{"compound": "Ge8SSe7", "space_group": "Pm", "system": "+1.5% biaxial strain in the (001) plane", "method": "rev-vdW-DF2", "unit cell dimension a [Å]": 8.875, "unit-cell edge length b [Å]": 3.924, "unit cell dimension c [Å]": 10.89, "density [g/cc]": 5.104, "average nearest-neighbor distance [Å]": 2.564, "minimum first-shell coordination distance d_min of Ge [Å]": 2.437}
{"compound": "Zn5S3Se2", "space_group": "R3m", "system": "+2% uniaxial strain along [1-100]", "method": "PBE", "average Poisson strain [%]": -0.556}
{"compound": "orthorhombic FeTe2", "method": "LDA", "remark": "doubtful: the gap is so narrow that the bands may be crossed or inverted", "calculated direct gap Eg,dir [eV]": 0.654}
{"compound": "orthorhombic RbScHf2O6", "space_group": "Amm2, orthorhombic", "system": "same cell size and shape as KScHf2O6", "method": "r2SCAN", "average nearest-neighbor distance [Å]": 2.087, "average nearest-neighbor distance at the 20-coordinate Rb site [Å]": 3.240}